Computed values

Task: estimate the transition-state theory on rev-vdW-DF2//r2SCAN+rVV10 result for the reaction [C4H9S]* + Hf(NMe2)4 → NMe2* + [C4H9S]Hf(NMe2)3 (Hf(NMe2)4 = tetrakis(dimethylamido)hafnium) at a full inhibitor layer of butanethiol (bound by BuSH → C4H9S* + H*; 0.8 per nm²) on bare noncrystalline HfO<sub>2</sub> (1.19 nm² surface unit cell, gas-phase pressure of 10 Pa) (remark: not checked against measurements; no saddle was found; one patch of a glass that a learned potential made; the products lie above the transition state; with estimated vibrations).
Answer: log10 of the reaction probability per collision (250 °C) -3.1

Q: What does rev-vdW-DF2//r2SCAN+rVV10 give for MoO2Cl2 adsorbed on a full inhibitor layer of 1,3-diisopropylimidazol-2-ylidene (bound by IiPr → C9H15N2* + ½ H2; 1.7 per nm²), less one molecule per cell, on clean TiN(100) (1.78 nm² surface unit cell) (remark: not checked against measurements; its electronic state is in doubt)?
A: The molecular adsorption energy (negative if bound) is -4.39 eV.